Calculated properties

[r2SCAN+rVV10] unpassivated Si(100) reconstructed into asymmetric dimers with p(2×2) periodicity, gain peak (mostly the antisymmetric C-H stretch of CH3 bonded to N; the higher in wavenumber of 2 such) in the infrared difference spectrum (after less before, reacting groups only, field normal to the surface, 20 cm-1 line width) of the step SiMe3(NMe2) → SiMe3* + NMe2*, 1.2 nm² cell (remark: the product may have lower forms): harmonic frequency = 3083 cm⁻¹
[r2SCAN with HSE06 band edges] zinc-blende GeSi, Ca at the Ge position (remark: not converged with the cell's size): E(0/-) - E_VBM = 0.40 eV, E_CBM - E(0/-) = 0.69 eV, E(-/2-) - E_VBM = 0.69 eV, E_CBM - E(-/2-) = 0.41 eV
[transition-state theory on rev-vdW-DF2//r2SCAN+rVV10] Mo (110), bare, reaction Mo(NMe2)4 → C8H23MoN4* + H* (by C-H scission; Mo(NMe2)4 = tetrakis(dimethylamido)molybdenum) at a full inhibitor layer of aniline (bound by aniline → C6H6N* + ½ H2; 2.6 per nm²), less one molecule per cell,, 1.54 nm² cell, gas at 10 Pa (remark: not checked against measurements; its electronic state is in doubt; with estimated vibrations): log10 of the surface reaction rate constant relative to the adsorbed state, k in s⁻¹, T = 250 °C = 4.9
[B2GP-PLYP-D3(BJ)//ωB97X-D3(BJ)] gas-phase dissociative ionization e⁻ + Ir(C4H6) → Ir + 1,3-C4H6⁺ + 2 e⁻, ligand: butadiene (remark: not checked against measurements; includes a large, rough spin-orbit shift): Eth (thermochemical, 0 K) = 11.17 eV
[HSE06 on r2SCAN geometries] cubic AsGa (space group F-43m, #216), zinc interstitial at the As-core 90-degree Shockley partial, Burgers vector 1/6⟨112⟩, line along ⟨110⟩, glide plane (111), core structure: glide set, with the double-period reconstruction, one defect per 16.0 Å of line (remark: the same calculation in r2SCAN missed its lab check in Si; the core shifts or is rebuilt, so it depends on the defects' spacing; includes the potential of a charged line, which depends on the cell): Eb to the dislocation (Eb > 0 attractive), EF − E_VBM = 0.25 eV = 0.55 eV, Eb to the dislocation (Eb > 0 attractive), EF − E_VBM = 1.11 eV = 3.08 eV
[HSE06 ΔSCF on r2SCAN+rVV10 geometries] amorphous HfO2 with a surface OH density of 6.7 nm⁻², surface Hf atom (bonded to 6 O, and to O of the adsorbate; 2.3 Å below the adsorbate-free surface's top heavy atom; one of 2 alike) beside intact adsorbed acetone, coverage 0.84 per nm² (remark: its lab check passed, but had no case like this; one small patch, and a learned potential made the glass; its calibration, in a metal, may not carry over; a bond of the surface opens; less sure for a transition metal in a compound): hafnium 4f7/2 ionisation energy referred to the adsorbate-free surface's vacuum level after calibration against a single measured line = 20.93 eV
[transition-state theory on r2SCAN+rVV10] Ru (0001), bare, tricarbonyl(trimethylenemethane)ruthenium adsorbed on a full inhibitor layer of C6H6 (bound by C6H6 → C6H6*; 2.5 per nm²), 1.57 nm² cell, gas at 10 Pa (remark: not checked against measurements; with estimated vibrations): log10 θeq of the intact molecule at 250 °C, neglecting reactions = -9.3
[r²SCAN] substitutional Si at the C site near the interface between SiO2 and the polar faces of 4H-SiC, 0.4 Å into the 4H-SiC from interface 2, the C face, (000-1), of 4H-SiC against SiO2, at a site bonded to 4 Si (remark: one site in one model; one charge is only metastable; the same calculation in HSE06 missed its lab check): ε(0/-1) − E_VBM, 4H-SiC = 4.13 eV
[HSE] bixbyite In2O3, F–H complex (F_i–H_i), charge +1, spin 1/2, about C1 symmetry, nucleus: F with 3 In at 2.14 to 2.40 Å and 1 O at 2.43 Å, part of the defect, 4.72 Å from the atom with the most spin (remark: the defect's images may have set the spin's place): atomic spin population (Voronoi partitioning) = 0.021 electrons, net p-electron spin within the atom's projector augmented-wave sphere = 0.021 electrons
[ωB97M-V//ωB97X-D3(BJ)] the gas-phase dissociation Te(OH)2⁻ → Te(OH) + OH⁻ (remark: not checked against measurements): 0 K dissociation energy = 2.10 eV
[PBE0-D3(BJ)//ωB97X-D3(BJ)] the gas-phase dissociative electron attachment e⁻ + OsO2Cl → OsO2⁻ + Cl (remark: not checked against measurements): Eth (thermochemical, 0 K) = 1.34 eV
[ωB97M-V/SMD//B3LYP-D4] Ga–O bond cleavage in Ga(OH)2(H2O)-OGa(OH)2(H2O) (Ga2O3 cluster model) by two HF molecules in aqueous solution, 3 further explicit waters, etchant at 1 mol/L, its parts already together, a path on which the metal first binds the new group (remark: this method missed its lab check; the metal has fewer neighbors than in many solids, so may react far more easily than its film; the metal may hold too few waters; ωB97M-V's barriers on metals are below measured ones; forms with a further bridge, which can be much lower, were left out): gas-phase electronic term ΔE‡_gas of the Gibbs energy of activation at 25 °C = 0.4 kJ/mol, continuum solvation contribution to ΔG‡ at 25 °C = 44.2 kJ/mol, ZPE correction to the activation free energy at 25 °C = 0.1 kJ/mol, thermal enthalpy correction to ΔG‡ (excluding ZPE) at 25 °C = -4.4 kJ/mol, −TΔS contribution to ΔG‡ at 25 °C = 8.1 kJ/mol
[r2SCAN+rVV10] α-cristobalite SiO2(101) with 4.9 single Si-OH groups per nm², reaction Ru(chd)(CO)3 → Ru(chd)(CO)2* + CO (neutral ligand's displacement; chd = 1,3-cyclohexadiene), 1.63 nm² cell: difference in zero-point energy between the transition state and the adsorbed state = -0.06 eV, zero-point energy correction to the transition-state energy relative to the separated reactants = -0.06 eV, ZPE shift of the initial-state adsorption energy (before reaction) = 0.00 eV, zero-point energy correction to the reaction energy from the separated reactants to the separated products = -0.08 eV
[r²SCAN] amorphous InGaZnO4 of low density (5.24 g/cm³), O atom (bonded to 2 In, 1 Ga and 1 Zn; 3.50 Å from the defect) at interstitial H (charge -1; as a hydroxyl; nearest metals Zn at 2.6 Å, In at 2.7 Å, In at 2.7 Å, Ga at 3.0 Å and Ga at 3.3 Å) (remark: not checked against measurements; a learned potential made the glass; metals trap two of the electrons, and in HSE06 such forms are almost never as stable as charge +1; includes a lasting rearrangement of the glass; without the cell's charged background, about 0.2 eV higher per unit of positive charge; with the core hole its sign may differ): initial-state contribution to the O 1s binding energy shift from the average over O atoms in the defect-free film = 0.34 eV, O 1s binding energy shift in the initial-state approximation, relative to the same atom without the defect = 0.13 eV
[PBEsol + Boltzmann transport with a constant mean free path] cubic GaLiMg2 (space group Fm-3m, #225), r2SCAN structure (remark: not checked against measurements): transverse orbital magnetoresistance Δρ/ρ at Bλ = 100 T nm (averaged over three axes) = 2.5 %, transverse orbital magnetoresistance Δρ/ρ at Bλ = 1000 T nm (averaged over three axes) = 78 %, longitudinal orbital magnetoresistance Δρ/ρ at Bℓ = 100 T nm, averaged over three axes = 1.4 %, longitudinal orbital magnetoresistance Δρ/ρ at Bℓ = 1000 T nm, averaged over three axes = 29 %
[LAK on r2SCAN geometries] amorphous indium gallium zinc oxide with an atomic ratio of In:Ga:Zn = 3:2:1, O atom (bonded to 3 In and 1 Ga; 3.59 Å from the defect) at an O vacancy (charge 0; the missing O was bonded to 2 In and 1 Ga; nearest metals In at 1.7 Å, In at 1.8 Å, Ga at 2.4 Å, In at 3.0 Å and Ga at 3.4 Å) (remark: such values missed their lab check; a learned potential made the glass): ¹⁷O quadrupole coupling constant (C_Q) = -2.00 MHz